Within DFT-PBEsol, PdCaGe in P21/c is found to have a softest optical mode frequency at q = 0 (negative if unstable) of 53.93 cm^-1.
Within DFT-PBEsol, Cu2Nb in Immm is found to have a softest optical mode frequency at q = 0 (negative if unstable) of 126.6 cm^-1.
PtSr2Ge in R3m was studied in hybrid DFT (HSE06), where its softest optical mode frequency at q = 0 (negative if unstable) equals 80.77 cm^-1.
AlPt4Fe3 in Pmmm was studied in DFT-PBEsol, where its softest optical mode frequency at q = 0 (negative if unstable) equals 56.64 cm^-1.
In3LiP2Te2 in P-4m2 was studied in DFT-PBEsol, where its softest optical mode frequency at q = 0 (negative if unstable) equals 33.04 cm^-1.
Ni7PdPtCo3 in Pmmm was studied in EAM (force field), where its softest optical mode frequency at q = 0 (negative if unstable) equals 83.88 cm^-1.
Within PET-OMat-S (machine-learned potential), β-USi2 is found to have a softest optical mode frequency at q = 0 (negative if unstable) of 168.4 cm^-1.
Ni2Ru3Mo5 in Cm was studied in PET-OMat-S (machine-learned potential), where its softest optical mode frequency at q = 0 (negative if unstable) equals -110.4 cm^-1.
Within PET-OMat-S (machine-learned potential), Mg3CdHfO6 in R3m is found to have a softest optical mode frequency at q = 0 (negative if unstable) of 43.47 cm^-1.
Within PET-MAD-S 1.6 (machine-learned potential), Zn3HgSTe3 in R3m is found to have a softest optical mode frequency at q = 0 (negative if unstable) of 23.01 cm^-1.
TiSi in Cmmm (+1.5% uniaxial strain parallel to [001]) was studied in DFT-PBEsol, where its softest optical mode frequency at q = 0 (negative if unstable) equals 146.7 cm^-1.
HgBa2Se2F2 in P-4m2 was studied in WC, where its softest optical mode frequency at q = 0 (negative if unstable) equals 46.40 cm^-1.
Zn6MgTe7 in R3m was studied in PET-OMat-S (machine-learned potential), where its softest optical mode frequency at q = 0 (negative if unstable) equals 19.34 cm^-1.
Within HSE06+D3(BJ), monoclinic CBr4 in C2/c (at 4 GPa) is found to have a softest optical mode frequency at q = 0 (negative if unstable) of 23.54 cm^-1.
Bi2FeNb6 in P-62m was studied in MACE-MPA-0 (machine-learned potential), where its softest optical mode frequency at q = 0 (negative if unstable) equals 46.84 cm^-1.
GaCu2Co2Sb in P-6m2 was studied in MACE-MPA-0 (machine-learned potential), where its softest optical mode frequency at q = 0 (negative if unstable) equals -82.83 cm^-1.